{"compound": "bixbyite In₂O₃", "space_group": "Ia-3", "system": "substitutional antimony on the indium site (SbIn), indium site of S₆ point symmetry, charge q = +2, scattering from mobile carriers omitted, [defect] = 1 × 10²⁶ m⁻³", "method": "r2SCAN + T-matrix and Boltzmann transport", "remark": "this method missed its lab check on dopants that give free carriers; the defect's scattering is probably a little low", "k_L (T = 200 K) [W/m-K]": 21.7, "k_L (T = 400 K) [W/m-K]": 9.35, "k_L (T = 600 K) [W/m-K]": 6.21}
{"compound": "3C-CSi", "system": "substitutional aluminum on the carbon site (AlC)", "method": "r2SCAN meta-GGA", "remark": "the spin is unsure", "m_loc(Al), q = +4, PAW-sphere projection [μB]": 0.03, "m_loc(Al), q = +3, PAW-sphere projection [μB]": 0.07, "m_loc(Al), q = +1, PAW-sphere projection [μB]": 0.20, "m_loc(Al), q = 0, PAW-sphere projection [μB]": 0.10}
{"compound": "Cu(NO₃)(OH)⁻ (aq)", "system": "linear, singlet, ligand bound by 1 O; ligand, in any protonation state: nitrate", "method": "B3LYP-D4/C-PCM with no outer waters", "distance from the most positive H to its bonded O atom [Å]": 0.969, "zero-point energy [kJ mol⁻¹]": 72.4, "coordination number of Cu": 2}
{"compound": "amorphous InGaZnO₄ cooled from the melt at 270 K/ps", "system": "In atom (bonded to 5 O; 3.29 Å from the defect) at interstitial H (charge -1; as a hydroxyl; nearest metals Zn at 2.4 Å, Zn at 2.5 Å, Ga at 2.5 Å, Zn at 2.9 Å and Zn at 3.1 Å)", "method": "HSE06 on r2SCAN geometries", "remark": "such values missed their lab check, which had only other elements; a learned potential made the glass; metals trap two of the electrons, and in HSE06 such forms are almost never as stable as charge +1", "¹¹⁵In NQCC (C_Q) [MHz]": 235}
{"compound": "AlN", "space_group": "P63mc", "system": "ordered alloy with C on 1 of 8 N sites, wurtzite structure, neutral Al8N7C cell of symmetry Cm, in shear on (10-10) along [-12-10], other stresses relaxed", "method": "RPBE", "remark": "the magnetic moment jumps along the path; the cell distorts with no load, and only one orientation of that was followed", "true shear stress at a shear strain of 21% [GPa]": 14.7, "true shear stress at a shear strain of 22.8% [GPa]": 14.9, "true shear stress at a shear strain of 24.5% [GPa]": 14.7, "true shear stress at a shear strain of 28% [GPa]": 12.1}
{"compound": "MoOCl₂* → MoOCl* + Cl* on the Si-terminated (10-11) surface of hexagonal MoSi₂", "method": "r2SCAN+rVV10//rev-vdW-DF2", "remark": "the same calculation in rev-vdW-DF2 missed its lab check", "forward activation barrier from the adsorbed reactant [eV]": 0.81}
{"compound": "gas-phase protolysis Ti(N(CH3)2)4 + NH3 → Ti(N(CH3)2)3(NH2) + HN(CH3)2", "method": "ωB97X-D3(BJ)", "Δ_rS(298 K, 1 bar) [J/(mol K)]": 37.8, "ΔZPE of reaction [kJ mol⁻¹]": 3.3}
{"compound": "formation of Al(CH₃CH(CH₂)CH₃)3Cl* and CoCl* from Al(CH₃CH(CH₂)CH₃)3* and CoCl₂* on the Al/Co termination of CoAl(110)", "method": "harmonic transition-state theory on RPBE//rev-vdW-DF2", "remark": "may include the slab's own magnetism; the program warned about an electronic state; only an estimate, as no saddle converged", "lg(k_f/s⁻¹) at 200 °C, site-normalised, unit coverages": 11.7, "lg(k_f/s⁻¹) at 300 °C, site-normalised, unit coverages": 11.8, "lg(k_f/s⁻¹) at 400 °C, site-normalised, unit coverages": 11.8}
{"compound": "Al₇GaN₈", "space_group": "Cm", "system": "substitutional germanium on the aluminum site (GeAl), ordered alloy, 4-fold N-coordinated 4b site, mean host bond length 1.89 Å, pure-element chemical potentials", "method": "HSE06 hybrid DFT", "remark": "not checked against measurements", "formation energy ΔE_f with the Fermi level at the center of the bandgap [eV]": 2.79, "ground-state defect charge for E_F − E_V = E_g/2 [e]": 1, "defect formation energy ΔH_D,q (q = +1, E_F = E_V) [eV]": 0.18}
{"compound": "surface reaction Ta(CH₃)₃Cl(ads) + AlH(CH₃)₂Cl(ads) → TaH(CH₃)₃Cl(ads) + Al(CH₃)₂Cl(ads) on Al-terminated Al₃Ta(110)", "method": "rev-vdW-DF2", "remark": "this method missed its lab check", "E_TS − E_IS, with the reactants adsorbed separately as the initial state [eV]": 0.96}
{"compound": "wurtzite ZnO doped with Li on 8.33% of cation sites and charge-compensated by vacancies on 4.17% of the O sites", "system": "cell and ions relaxed to zero stress, one Zn₄₄Li₄O₄₆ SQS cell, single ferroelectric domain", "method": "r2SCAN meta-GGA", "remark": "the same calculation in r2SCAN+rVV10 missed its lab check", "piezoelectric strain coefficient d33 [pm/V]": 12.9, "piezoelectric strain coefficient d31 [pm/V]": -6.2, "piezoelectric strain coefficient d15 [pm/V]": -13.6, "d33,f piezo coefficient of a clamped thin film (c-axis direction) [pm/V]": 6.68}
{"compound": "clean RuAl(110) surface", "system": "surface Al atom (bonded to 6 Ru and 4 Al, and to Ru of the adsorbate; level with the adsorbate-free surface's top heavy atom; one of 2 alike) beside reacted Ru(EtCp)2 (split into C14H17Ru (on Al and Ru) and H (on Ru)), adsorbate coverage of 1.00 per nm²", "method": "r2SCAN ΔSCF on r2SCAN+rVV10 geometries", "remark": "its lab check passed, but had no case like this; other products may be lower", "binding energy offset of the aluminum 2p3/2 photoemission peak from the substrate's own peak [eV]": 0.45, "Al 2p3/2 core-level shift excluding final-state screening, relative to the same line of the substrate [eV]": 0.53, "relaxation contribution to the Al 2p3/2 chemical shift with respect to the substrate peak [eV]": -0.08}